First-principles data

According to transition-state theory on rev-vdW-DF2//r²SCAN+rVV10, the reaction imidazole → N2C3H3* + H* (by N-H scission) on bare Ru(0001) slab (1.01 nm² surface unit cell, gas-phase pressure of 10 Pa) (remark: this method missed its lab check on sticking probabilities; assumes that the H is carried off; with estimated vibrations) has a log10 of the net turnover frequency in s⁻¹ at 150 °C, neglecting competing reactions of 4.5, a log10 of the net turnover frequency in s⁻¹ at 250 °C, neglecting competing reactions of 4.4, a log10 of the net turnover frequency in s⁻¹ at 350 °C, neglecting competing reactions of 4.4 and a log10 of the net turnover frequency in s⁻¹ at 450 °C, neglecting competing reactions of 4.4.
At the transition-state theory on optB88-vdW//r²SCAN+rVV10 level, the reaction [C2H2N3]* + Ru(tmm)(CO)3 → [C2H2N3]Ru(tmm)(CO)2* + CO (Ru(tmm)(CO)3 = tricarbonyl(trimethylenemethane)ruthenium) at a full inhibitor layer of 1,2,4-triazole (bound by triazole → C2H2N3* + ½ H2; 5.4 per nm²), less one molecule per cell, on bare Cu(111) slab (1.48 nm² surface unit cell, gas-phase pressure of 10 Pa) (remark: not checked against measurements; a spectator ligand has slipped on or left its metal; an unconfirmed saddle; its electronic state is in doubt; the top may be a constrained point on the way into the layer; with estimated vibrations) shows a log10 of the net turnover frequency in s⁻¹ at 150 °C, neglecting competing reactions of -9.8, a log10 of the net turnover frequency in s⁻¹ at 250 °C, neglecting competing reactions of -8.1 and a log10 of the net turnover frequency in s⁻¹ at 350 °C, neglecting competing reactions of -7.0.
According to rev-vdW-DF2//r²SCAN+rVV10, hydridodimethylaluminium adsorbed on a-SiO2 slab with 4.1 surface OH per nm² (surface cell area 1.45 nm²) (remark: not checked against measurements; one patch of a glass that a learned potential made; the slab has a lower form) has a molecular adsorption energy (negative if bound) of -1.20 eV.
At the transition-state theory on optB88-vdW//r²SCAN+rVV10 level, the reaction Ru(tmm)(CO)3 → Ru(tmm)(CO)2* + CO* (Ru(tmm)(CO)3 = tricarbonyl(trimethylenemethane)ruthenium) at a full inhibitor layer of acetone (bound by acetone → C3H5O* + ½ H2; 3.4 per nm²) on TiN (100), bare (1.78 nm² surface unit cell, gas-phase pressure of 10 Pa) (remark: not checked against measurements; from a constrained structure, not a true saddle; its electronic state is in doubt; with estimated vibrations) shows an Arrhenius activation energy of the reaction from the adsorbed state at 250 °C of 1.48 eV, a log10 of the forward rate constant from the adsorbed state (s⁻¹) at 250 °C of -1.2 and a lg(rf / s⁻¹) per site, reverse reaction excluded, T = 250 °C of -9.8.
According to transition-state theory on r²SCAN+rVV10, H2 adsorbed on hydroxylated monoclinic ZrO2(-111), with 4.5 bridging OH per nm², carrying the product of O-H* + RuCpEt(CO)2 → O-RuEt(CO)2* + CpH (1.33 nm² surface unit cell, gas-phase pressure of 10 Pa) (remark: not checked against measurements; the reference surface relaxed to a lower form) has a log10(equilibrium coverage) of the molecularly adsorbed species at 250 °C, as a fraction of sites and with reactions neglected of -7.4.
At the optB88-vdW//r²SCAN+rVV10 level, dichlorobis(cyclopentadienyl)hafnium adsorbed on a full inhibitor layer of aniline (bound by aniline → C6H6N* + ½ H2; 2.7 per nm²) on bare W(110) slab (surface cell area 1.48 nm²) (remark: not checked against measurements) shows a molecular adsorption energy (negative if bound) of -1.02 eV.
At the r²SCAN+rVV10 level, dicarbonyl(cyclopentadienyl)cobalt adsorbed on a-HfO2 slab with 6.7 surface OH per nm² (surface cell area 1.19 nm²) (remark: not checked against measurements; one patch of a glass that a learned potential made) shows a molecular adsorption energy (negative if bound) of -1.01 eV.
At the transition-state theory on r²SCAN+rVV10 level, the reaction MoCl5 → MoCl4* + Cl* at a full inhibitor layer of ethanol (bound by EtOH → C2H5O* + H*; 5.1 per nm²), less one molecule per cell, on bare TiSi2(001) in the C54 phase (1.57 nm² surface unit cell, gas-phase pressure of 10 Pa) (remark: not checked against measurements; from a constrained structure, not a true saddle; the inhibitors move aside, over an unknown barrier; the slab has a lower form; the top may be a constrained point on the way into the layer; with estimated vibrations) shows an Arrhenius activation energy of the reaction from the adsorbed state at 400 °C of 1.40 eV, a log10 of the forward prefactor in s⁻¹ at 400 °C, with the adsorbed state as the initial state of 13.6, a log10 of the forward rate constant from the adsorbed state (s⁻¹) at 400 °C of 3.1, a log10(k_−1/s⁻¹) for the reverse step at 400 °C of -1.7 and a decadic logarithm of the reaction probability per incident molecule at 400 °C of 0.0.
At the transition-state theory on rev-vdW-DF2//r²SCAN+rVV10 level, the reaction O-H* + MoCl5 → O-MoCl4* + HCl at a full inhibitor layer of acetic acid (bound by AcOH + OH* → C2H3O2* + H2O; 3.4 per nm²) on a-WO3 with 4.1 OH/nm² (W native oxide model) (1.46 nm² surface unit cell, gas-phase pressure of 10 Pa) (remark: not checked against measurements; a product has no bond to the surface, and might desorb; a surface atom is drawn up, over an unknown barrier; an unconfirmed saddle; may be too low, as electrons probably enter the slab's coarsely sampled conduction band; one patch of a glass that a learned potential made; with estimated vibrations) shows a log10(k_−1/s⁻¹) for the reverse step at 400 °C of 0.4.
According to r²SCAN+rVV10, the reaction Mo(cht)(CO)3 → C10H7MoO3* + H* (by C-H scission, and then H2O leaves to the gas, taking the surface's OH with it; Mo(cht)(CO)3 = tricarbonyl(cycloheptatriene)molybdenum) on wurtzite CoO(0001) with 5.7 bridging OH per nm² (a model of cobalt's native oxide) (1.40 nm² cell) has a qB(reacting Co, TS) from Bader charge analysis of 1.23 e, a qB(reacting O, TS) from Bader charge analysis of -1.22 e, a qB(reacting C, TS) from Bader charge analysis of -0.45 e and a qB(reacting H, TS) from Bader charge analysis of 0.43 e.
According to transition-state theory on HSE06-D3(BJ)//r²SCAN+rVV10, the reaction MoCl5 → MoCl4* + Cl* at a full inhibitor layer of acetic acid (bound by AcOH + OH* → C2H3O2* + H2O; 4.1 per nm²) on Mo native oxide, modeled as a-MoO3 with 4.1 OH/nm² (1.46 nm² surface unit cell, gas-phase pressure of 10 Pa) (remark: not checked against measurements; a structure isn't fully relaxed; from a constrained structure, not a true saddle; its electronic state is in doubt; may be too low, as electrons probably enter the slab's coarsely sampled conduction band; one patch of a glass that a learned potential made; the reference layer relaxed to a lower form; the top may be a constrained point on the way into the layer; with estimated vibrations) has a log10 of the forward rate constant from the adsorbed state (s⁻¹) at 400 °C of 10.2 and a lg(rf / s⁻¹) per site, reverse reaction excluded, T = 400 °C of 2.9.
At the optB88-vdW//r²SCAN+rVV10 level, the reaction [C4H9S]* + MoCl5 → Cl* + [C4H9S]MoCl4 at a full inhibitor layer of butanethiol (bound by BuSH + OH* → C4H9S* + H2O; 3.8 per nm²), less one molecule per cell, on non-crystalline RuO2 skin on Ru(0001) carrying 3.8 OH groups per nm² (native oxide of ruthenium, modelled) (surface cell area 1.57 nm²) (remark: not checked against measurements; from a constrained structure, not a true saddle; its electronic state is in doubt; one patch of a glass that a learned potential made; the adsorbed precursor is ionized, so this holds only at about one per cell; the reference layer relaxed to a lower form) shows an Ea from the adsorbed state of 0.19 eV.